Formula; Space group; Case; Method; Remark; Ionization potential (IP) of the highest occupied state [eV]
indium nitride (InN); P6₃mc; (101̄0) face, wurtzite, 18.4 Å thick slab, relaxed 1×1 surface cell, cleaved across an interlayer spacing of 2.05 Å, both faces terminated by In and N; r2SCAN; may be a surface state; 5.24